Calculated properties

Formula, Space group, expt., Method, Result
Zr2TcAl3, No. 194, -, the RPA on formation and cohesion (on PBEsol's orbitals), cohesive energy by the RPA 5.30 eV per atom
MoN, No. 194, MoN (phase not stated): formation enthalpy = -17 kcal/mol, the RPA on formation and cohesion (on PBEsol's orbitals), cohesive energy by the RPA 6.00 eV per atom; formation energy by the RPA -0.38 eV per atom
BiInS2, P21/m, -, the RPA on formation and cohesion (on PBEsol's orbitals), cohesive energy by the RPA 3.06 eV per atom; formation energy by the RPA -0.50 eV per atom
MgCoSi, Pnma, -, the RPA on formation and cohesion (on PBEsol's orbitals), cohesive energy by the RPA 3.68 eV per atom
Cu2TiAl, No. 225, -, the RPA on formation and cohesion (on PBEsol's orbitals), cohesive energy by the RPA 3.82 eV per atom
NaAuO2, No. 63, -, the RPA on formation and cohesion (on PBEsol's orbitals), cohesive energy by the RPA 3.04 eV per atom; formation energy by the RPA -0.79 eV per atom